Calculated properties

| Formula | Case | Method | Remark | Total electron-impact ionization cross section at 100 eV [Å²] | Total electron-impact ionization cross section at 200 eV [Å²] | Total electron-impact ionization cross section at 500 eV [Å²] | Total electron-impact ionization cross section at 1000 eV [Å²] |
|---|---|---|---|---|---|---|---|
| gaseous Ti(SiCl3)Cl3 | name: trichloro(trichlorosilyl)titanium | binary-encounter-Bethe (BEB) theory on G0W0 levels//ωB97X-D3(BJ) | not checked against measurements | 25.1 | 19.4 | 11.1 | 6.68 |
| gaseous GaH2(OMe) | name: dihydrido(methoxo)gallium | binary-encounter-Bethe (BEB) theory on G0W0 levels//ωB97X-D3(BJ) | not checked against measurements | 8.64 | 7.20 | 4.53 | 2.87 |
| gaseous SbCl3(thf) | name: trichloro(tetrahydrofuran)antimony | binary-encounter-Bethe (BEB) theory on G0W0 levels//ωB97X-D3(BJ) | not checked against measurements | 26.3 | 20.5 | 11.8 | 7.09 |
| gaseous SiH3(NSi2H6) | name: trisilylamine (TSA) | binary-encounter-Bethe (BEB) theory on G0W0 levels//ωB97X-D3(BJ) | not checked against measurements | 14.0 | 10.6 | 5.93 | 3.53 |
| gaseous HfCl2(OH)2 | name: dichlorodihydroxohafnium | binary-encounter-Bethe (BEB) theory on G0W0 levels//ωB97X-D3(BJ) | not checked against measurements | 14.6 | 11.7 | 6.95 | 4.23 |
| gaseous CaBr2 | name: calcium dibromide | binary-encounter-Bethe (BEB) theory on G0W0 levels//ωB97X-D3(BJ) | not checked against measurements | 11.4 | 8.18 | 4.45 | 2.62 |
| gaseous CrO2F | name: fluorodioxochromium | binary-encounter-Bethe (BEB) theory on G0W0 levels//ωB97X-D3(BJ) | not checked against measurements | 7.33 | 6.66 | 4.39 | 2.79 |
| gaseous NbCl5(SMe2) | name: pentachloro(dimethyl sulfide)niobium | binary-encounter-Bethe (BEB) theory on G0W0 levels//ωB97X-D3(BJ) | not checked against measurements | 30.9 | 23.8 | 13.6 | 8.14 |